1. monoclinic MoWNb₂ (#10): PET-OMat-S (machine-learned potential) bulk modulus K 222 GPa
2. monoclinic MoW₂SiGe₅ (#5): PET-MAD-S 1.6+D3(BJ) (machine-learned potential) bulk modulus K 183 GPa
3. monoclinic Sn₂Ge₃Se₂Te₃ (#8): SevenNet-0 (machine-learned potential) bulk modulus K 23 GPa
4. Ga2AsN (P-4m2): DFT-PBEsol bulk modulus K 108 GPa
5. LiNbO3-type TaLiO₃: PET-OMat-S (machine-learned potential) bulk modulus K 124 GPa [expt.: bulk modulus = 125.9 GPa (single crystal, 298 K, constant E, Reuss value from measured single-crystal elastic constants)]
6. rhombohedral Cd₃ZnTeSe₃ (#160): PET-OMat-S (machine-learned potential) bulk modulus K 44 GPa
7. HfZr2In3C6 (Pm): PET-OMAD-S (machine-learned potential) bulk modulus K 173 GPa
8. monoclinic GaAlIn₄Sc₄N₁₀ (#6): PET-OMat-S (machine-learned potential) bulk modulus K 179 GPa
9. monoclinic Si₂CO₆ (#5): SevenNet-l3i5 (machine-learned potential) bulk modulus K 72 GPa
10. rhombohedral Ga₃AlH₁₂ (#166): PET-OMat-S (machine-learned potential) bulk modulus K 28 GPa
11. monoclinic Sn₂GeCSi₄O₁₆ (#5): MACE-MPA-0 (machine-learned potential) bulk modulus K 24 GPa
12. orthorhombic NbLi₃Te₂S₂ (#35): PET-OMAD-S (machine-learned potential) bulk modulus K 10 GPa
13. Sb4Se3Te3 (C2/m): PET-OMat-S (machine-learned potential) bulk modulus K 18 GPa
14. monoclinic Sn₂SiGeO₈ (#6): MACE-MPA-0 (machine-learned potential) bulk modulus K 202 GPa
15. LuBiAl2O6 (R3): SevenNet-0 (machine-learned potential) bulk modulus K 143 GPa
16. cubic Ti₄CN₃ (#221): PET-OMAD-S (machine-learned potential) bulk modulus K 280 GPa
17. FeCo2Pt (Pmmm): DFT-PBEsol bulk modulus K 235 GPa
18. Ca3Ag3AsP2 (P-62c): PET-OMat-S (machine-learned potential) bulk modulus K 64 GPa
19. cubic GaSb: DFT (LDA) bulk modulus K 55 GPa [expt.: bulk modulus = 56 GPa (polycrystal, 298 K)]
20. tetragonal Pb₂SnGeSe₄ (#123): DFT-r2SCAN bulk modulus K 53 GPa
21. orthorhombic Li₂NaRbO₂ (#31): SevenNet-0 (machine-learned potential) bulk modulus K 29 GPa
22. orthorhombic PtTiSiGe (#26): PET-OMAD-S (machine-learned potential) (remark: doubtful: it relaxed to a cell whose proportions differ from the given one's by over 8%) bulk modulus K 148 GPa
23. Ti2GeO6 (C222): rigid-ion Morse (force field) bulk modulus K 98 GPa
24. monoclinic Pb₄SSeTe₂ (#12): PET-OMAD-S (machine-learned potential) bulk modulus K 47 GPa